We ran ωB97X-D3(BJ) on gaseous MnCp(NH2)⁻ (quintet, anion of: amido(cyclopentadienyl)manganese) and found that its ZPE correction is 2.867 eV. We ran HSE06-D3(BJ)//r2SCAN+rVV10 on the reaction O-H* + MoO2(acac)2 → O-MoO(OH)(acac)2* (MoO2(acac)2 = bis(acetylacetonato)dioxomolybdenum) on OH-terminated a-WO3 (4.1 OH/nm²) as a model for tungsten native oxide (slab cell with a surface area of 1.46 nm²) (remark: r2SCAN+rVV10 missed its lab check on barriers; a lower path may exist; one patch of a glass that a learned potential made) and found that its activation energy Ea referenced to the adsorbed state is 0.78 eV and its transition-state energy relative to the separated reactants is -0.71 eV. We ran HSE06 ΔSCF on an Al atom (bonded to 4 O at 1.75 to 1.79 Å; 7.2 Å into the amorphous Al2O3 from the interface) in a stack of Al2O3 on (001)-oriented Si (remark: atoms' shifts narrowly missed their lab check; one small model of the interface; the frozen core made Al's shifts 12% off in test molecules) and found that its ΔBE(Al 2p) vs. the amorphous Al2O3 interior mean is -0.10 eV. We ran PBE0-D3(BJ)//ωB97X-D3(BJ) on the gas-phase dissociation InMe2(OCH2CF3) → InMe2 + OCH2CF3 (remark: not checked against measurements) and found that its BDE at 0 K is 3.50 eV. We ran ωB97M-V//r2SCAN+rVV10 on the reaction Mg(CH3COO)* + CH3COOH(g) → Mg(CH3COO)2* + H* (on O) at a top Mg atom (originally bonded to 5 O) on bare MgO(100) surface (A = 1.41 nm² per surface cell) (remark: not checked against measurements; a state may be metastable) and found that its reaction energy ΔE for taking up the ligand is -0.91 eV. When the Ti(OH)3-NHTi(OH)3 + HCl reaction in water (Ti–N cleavage, cluster model of an oxidized Ti nitride surface) (explicit solvation by 3 extra waters, 1 molar etchant in preassociated form, bond from metal to entering group formed first) is calculated with PBE0-D3(BJ)/SMD//B3LYP-D4 (remark: this method missed its lab check; the change with temperature is unreliable; the metal has fewer neighbors than in many solids, so may react far more easily than its film; the metal may hold too few waters; ωB97M-V's barriers on metals are below measured ones; forms with a further bridge, which can be much lower, were left out), the log10 of the pseudo-first-order Eyring rate constant per bond in s⁻¹ at 80 °C and 1 mol/L preassociated etchant is 9.1. When polar orthorhombic (Pca21) HfO2 ((101) film at -3% biaxial strain, uniform polarization reversal with the polar and spacer layers swapping roles) is calculated with r2SCAN+rVV10 (remark: this method missed its lab check; real films switch at far lower fields), the ideal coercive field from the steepest point of the switching energy profile, forward is 10.1 MV/cm and the intrinsic coercive field from the maximum slope of the switching path, backward is 10.0 MV/cm. We ran ωB97M-V//PBE0-D3(BJ) on the gas-phase reaction SiMe2Cl2 + H2O → SiMeCl2(OH) + CH4 and found that its enthalpy of reaction at 298 K is -101.1 kJ mol⁻¹, its reaction Gibbs energy, ΔrG, at T = 298 K and p = 1 bar is -100 kJ mol⁻¹, its reaction Gibbs energy, ΔrG, at T = 500 K and p = 1 bar is -98 kJ mol⁻¹ and its reaction Gibbs energy, ΔrG, at T = 700 K and p = 1 bar is -97 kJ mol⁻¹.